Computed values

According to r2SCAN, Lu₂NbO₆H (space group #7) has a density ρ of 7.88 g/cm^3, an energy above the convex hull of competing phases of 42 meV/atom and a cohesive energy of the solid of 6.60 eV/atom.
At the PBE level, Hf₃KO₅N (space group #26) shows a density ρ of 8.58 g/cm^3, an energy above the convex hull of competing phases of 107 meV/atom and a cohesive energy of the solid of 6.87 eV/atom.
At the r2SCAN level, ZnRhZr₂ (space group #225) shows a density ρ of 8.04 g/cm^3, a cohesive energy of the solid of 5.05 eV/atom and a density of states at the Fermi energy of 0.97 per eV per atom.
According to r2SCAN, AlCuTi (space group #38) has a density ρ of 5.28 g/cm^3, an energy above the convex hull of competing phases of 46 meV/atom, a cohesive energy of the solid of 4.40 eV/atom and a density of states at the Fermi energy of 0.38 per eV per atom.
According to r2SCAN, cubic perovskite Rh₃ScB has a density ρ of 8.84 g/cm^3, a cohesive energy of the solid of 6.11 eV/atom and a density of states at the Fermi energy of 0.68 per eV per atom.
At the r2SCAN level, PdBa₂Si₂O₇ (space group #113) shows a density ρ of 4.73 g/cm^3 and a cohesive energy of the solid of 5.75 eV/atom.
At the r²SCAN+rVV10 level, CaAl2Se4 (space group R-3m) shows a density ρ of 3.79 g/cm^3, an energy above the convex hull of competing phases of 98 meV/atom and a cohesive energy of the solid of 4.23 eV/atom.
According to PBE, Mn₆Nb₆Ge (space group #166) has a density ρ of 8.43 g/cm^3, an energy above the convex hull of competing phases of 51 meV/atom, a cohesive energy of the solid of 5.47 eV/atom and a density of states at the Fermi energy of 1.04 per eV per atom.
At the r²SCAN+U level, VSiF6 (space group P-31c) shows a density ρ of 3.63 g/cm^3 and an energy above the convex hull of competing phases of 8 meV/atom.
According to r²SCAN+D4, Nb₃LaO₆ (space group #71) has a density ρ of 6.68 g/cm^3 and a density of states at the Fermi energy of 0.301 per eV per atom.
At the r2SCAN level, BiKO₂ (space group #13) shows a density ρ of 6.21 g/cm^3, an energy above the convex hull of competing phases of 65 meV/atom and a cohesive energy of the solid of 3.63 eV/atom.
At the r²SCAN+rVV10 level, NiLiF₃ (space group #148) shows a density ρ of 4.09 g/cm^3, an energy above the convex hull of competing phases of 23 meV/atom and a cohesive energy of the solid of 4.46 eV/atom.
At the PBE level, SnCs₃Te (space group #194) shows a density ρ of 2.94 g/cm^3, an energy above the convex hull of competing phases of 453 meV/atom and a cohesive energy of the solid of 1.85 eV/atom.
According to r²SCAN+rVV10, W₂Te₃S (space group #160) has a density ρ of 8.98 g/cm^3, an energy above the convex hull of competing phases of 46 meV/atom and a cohesive energy of the solid of 4.83 eV/atom.
At the r2SCAN level, NiRaO₃ (space group #194) shows a density ρ of 7.90 g/cm^3 and a cohesive energy of the solid of 4.83 eV/atom.
At the PBE level, half-Heusler BiMgLi shows a density ρ of 5.01 g/cm^3 and a cohesive energy of the solid of 2.31 eV/atom.
At the r2SCAN level, WRbF₇ (space group #146) shows a density ρ of 4.31 g/cm^3 and a cohesive energy of the solid of 4.63 eV/atom.
Experimentally, FeWO4 (P2/c) has a density of 7.51 g/cm³ (ferberite, natural mineral). At the PBE level, FeWO₄ (iron(II) tungstate) (space group #13) shows a density ρ of 6.71 g/cm^3, an energy above the convex hull of competing phases of 82 meV/atom, a cohesive energy of the solid of 6.03 eV/atom and a density of states at the Fermi energy of 0.56 per eV per atom.
According to r2SCAN, Cr₂EuKO₆ (space group #123) has a density ρ of 5.97 g/cm^3, an energy above the convex hull of competing phases of 123 meV/atom, a cohesive energy of the solid of 5.11 eV/atom and a density of states at the Fermi energy of 0.36 per eV per atom.
According to r2SCAN, TiZr₃O₈ (space group #121) has a density ρ of 5.62 g/cm^3, an energy above the convex hull of competing phases of 22 meV/atom and a cohesive energy of the solid of 7.32 eV/atom.
According to r2SCAN, V₂BO₆C (space group #155) has a density ρ of 3.92 g/cm^3, an energy above the convex hull of competing phases of 70 meV/atom, a cohesive energy of the solid of 6.26 eV/atom and a density of states at the Fermi energy of 0.26 per eV per atom.
According to r2SCAN, CsBePO₄ (cesium beryllium phosphate) (space group #216) has a density ρ of 3.94 g/cm^3, an energy above the convex hull of competing phases of 76 meV/atom and a cohesive energy of the solid of 5.37 eV/atom.
At the r2SCAN level, Yb₅Tm₂O₈ (space group #166) shows a density ρ of 10.98 g/cm^3 and an energy above the convex hull of competing phases of 51 meV/atom.
In the lab, Sn2Nb (Fddd) shows a density of 8.08 g/cm³. According to PBE, Sn₂Nb (space group #70) has a density ρ of 8.01 g/cm^3, an energy above the convex hull of competing phases of -41 meV/atom, a cohesive energy of the solid of 4.57 eV/atom and a density of states at the Fermi energy of 0.57 per eV per atom.
According to r²SCAN+rVV10, BaYCuTe3 (space group Cmcm) has a density ρ of 6.03 g/cm^3, an energy above the convex hull of competing phases of -34 meV/atom and a cohesive energy of the solid of 4.52 eV/atom.
According to r2SCAN, NaCuS (space group P4/nmm) has a density ρ of 3.96 g/cm^3, an energy above the convex hull of competing phases of 46 meV/atom and a cohesive energy of the solid of 3.40 eV/atom.
At the rev-vdW-DF2 level, SiF₃ (space group #12) shows a density ρ of 2.12 g/cm^3 and an energy above the convex hull of competing phases of 66 meV/atom.
At the r2SCAN level, Mn3Sb2As (space group P63/mmc) shows a density ρ of 6.60 g/cm^3, an energy above the convex hull of competing phases of 34 meV/atom, a cohesive energy of the solid of 3.21 eV/atom and a density of states at the Fermi energy of 0.44 per eV per atom.
According to r²SCAN+rVV10, BiCaCs (space group #129) has a density ρ of 4.76 g/cm^3, an energy above the convex hull of competing phases of -107 meV/atom and a cohesive energy of the solid of 2.77 eV/atom.
As measured, PtMnF6 (LiSbF6 type, R-3) has a density of 5.64 g/cm³ (powder). At the r2SCAN level, PtMnF₆ (space group #225) shows a density ρ of 4.80 g/cm^3, an energy above the convex hull of competing phases of 24 meV/atom and a cohesive energy of the solid of 3.86 eV/atom.
According to r²SCAN+U, VLiCl₃ (space group #182) has a density ρ of 2.69 g/cm^3 and an energy above the convex hull of competing phases of 33 meV/atom.
According to r2SCAN, OsMn₂ (space group #139) has a density ρ of 12.14 g/cm^3, a cohesive energy of the solid of 4.94 eV/atom and a density of states at the Fermi energy of 0.60 per eV per atom.